First-principles data

According to r2SCAN+rVV10 with HSE06 band edges, Ge(100) contacted by HfSi₂(010) (remark: this method failed a lab check: a barrier's change between two metals on one substrate) has an electron injection barrier of 0.59 eV and a hole injection barrier of 0.08 eV.
According to r2SCAN with HSE06 band edges, Y on amorphous SiO₂ (remark: a learned potential made the glass; doubtful) has a hole injection barrier of 6.009 eV.